With r2SCAN+rVV10, we obtain for the (0001) La3TiSb5 surface (No. 193) (terminated by half a layer of TiSb2, with La3Sb3 beneath) a perpendicular relaxation of the outermost titanium atoms away from the slab's central plane of -0.47 Å and a perpendicular relaxation of the outermost antimony atoms away from the slab's central plane of -0.20 Å. Calculations on the (101) SrNi2Ge2 surface (No. 139) (terminated by half a layer of Sr, with Ni beneath) with r²SCAN yield a perpendicular relaxation of the outermost strontium atoms away from the slab's central plane of -0.14 Å. With r²SCAN, we obtain for the (130) SrCuScTe2S surface (No. 63) (Cu-terminated, with SrS beneath) a perpendicular relaxation of the outermost copper atoms away from the slab's central plane of -0.75 Å. With r²SCAN, we obtain for the (10-14) ilmenite magnesium metastannate surface (terminated by half a layer of O, with 2 O and MgSn beneath) a perpendicular relaxation of the outermost oxygen atoms away from the slab's central plane of -0.02 Å. Calculations on the (130) BaNiZrS3 surface (No. 63) (Ni-terminated, with Ba beneath) with r²SCAN yield a perpendicular relaxation of the outermost nickel atoms away from the slab's central plane of -0.62 Å. Calculations on the (110) TiVO4 surface (No. 12) (O-terminated, with O and V beneath) with r2SCAN+U yield a perpendicular relaxation of the outermost oxygen atoms away from the slab's central plane of 0.02 Å. With r²SCAN, we obtain for the (10-1) BiTa3O9 surface (No. 11) (Bi-terminated, with 2 O beneath) a perpendicular relaxation of the outermost bismuth atoms away from the slab's central plane of -0.11 Å. With r²SCAN, we obtain for the (100) surface of half-Heusler YPdBi (F-43m) (ending in half a plane of Pd over YBi) a perpendicular relaxation of the outermost palladium atoms away from the slab's central plane of -0.42 Å. With r²SCAN, we obtain for the (40-1) Nd2Ta2O7Cl2 surface (No. 12) (Cl-terminated, with O beneath) a perpendicular relaxation of the outermost chlorine atoms away from the slab's central plane of 0.22 Å. With r²SCAN, we obtain for the (010) orthorhombic chromium monoboride surface (Cr-terminated, with B beneath) a perpendicular relaxation of the outermost chromium atoms away from the slab's central plane of 0.03 Å. With r2SCAN+rVV10, we obtain for the (100) Mg3CdSe4 surface (No. 215) (terminated by half a layer of Mg, with 2 Se beneath) a perpendicular relaxation of the outermost magnesium atoms away from the slab's central plane of -1.19 Å. With r²SCAN, we obtain for the (10-10) NiAs-type aluminum phosphide surface (No. 194) (P-terminated, with 2 Al beneath) a perpendicular relaxation of the outermost phosphorus atoms away from the slab's central plane of 0.06 Å. Calculations on the (011) iron cobaltite surface (No. 74) (terminated by half a layer of Fe, with Co beneath) with r2SCAN+U yield a perpendicular relaxation of the outermost iron atoms away from the slab's central plane of -0.15 Å. With r²SCAN, we obtain for the (110) Ni2TiAl surface (No. 225) (Ni2TiAl-terminated, with Ni2TiAl beneath) a perpendicular relaxation of the outermost nickel atoms away from the slab's central plane of -0.15 Å, a perpendicular relaxation of the outermost titanium atoms away from the slab's central plane of 0.05 Å and a perpendicular relaxation of the outermost aluminum atoms away from the slab's central plane of 0.01 Å. With r²SCAN, we obtain for the (10-10) surface of SmAuSn (P63mc) (ending in AuSn over 2 Sm) a perpendicular relaxation of the outermost gold atoms away from the slab's central plane of -0.20 Å and a perpendicular relaxation of the outermost tin atoms away from the slab's central plane of 0.10 Å. With r2SCAN+rVV10, we obtain for the (101) GeVTe3 surface (No. 2) (Te-terminated, with Ge beneath) a perpendicular relaxation of the outermost tellurium atoms away from the slab's central plane of -0.11 Å. With r²SCAN, we obtain for the (20-1) Ca3Ag3Al surface (No. 12) (Ca-terminated, with Ca and Ag beneath) a perpendicular relaxation of the outermost calcium atoms away from the slab's central plane of -0.01 Å. With r²SCAN, we obtain for the (101) ScHf2Fe3 surface (No. 123) (HfFe-terminated, with ScFe beneath) a perpendicular relaxation of the outermost iron atoms away from the slab's central plane of 0.01 Å and a perpendicular relaxation of the outermost hafnium atoms away from the slab's central plane of -0.06 Å. Calculations on the (110) surface of C18H12Lu2O14 (P-1) (ending in half a plane of H2O2 over H, half a plane of H2O2 and 2 C) with r2SCAN+rVV10 yield a perpendicular relaxation of the outermost oxygen atoms away from the slab's central plane of 0.05 Å and a perpendicular relaxation of the outermost hydrogen atoms away from the slab's central plane of -0.13 Å. With r²SCAN, we obtain for the (01-12) LaRh3 surface (No. 166) (terminated by 3 Rh, with La beneath) a perpendicular relaxation of the outermost rhodium atoms away from the slab's central plane of -0.22 Å. With r²SCAN, we obtain for the (10-10) KNbS2 surface (No. 194) (S-terminated, with KNb beneath) a perpendicular relaxation of the outermost sulfur atoms away from the slab's central plane of -0.13 Å. With r2SCAN+U, we obtain for the (001) inverse trirutile Cr2TeO6 surface (terminated by half a layer of TeO2, with CrO2 beneath) a perpendicular relaxation of the outermost tellurium atoms away from the slab's central plane of -0.09 Å and a perpendicular relaxation of the outermost oxygen atoms away from the slab's central plane of -0.17 Å. Calculations on the (11-20) surface of hexagonal YGaO3 (P63cm) (ending in O over Ga3O5) with r²SCAN yield a perpendicular relaxation of the outermost oxygen atoms away from the slab's central plane of 0.02 Å. Calculations on the (001) Gd2GeO5 surface (No. 62) (O-terminated, with Gd beneath) with r²SCAN yield a perpendicular relaxation of the outermost oxygen atoms away from the slab's central plane of 0.03 Å.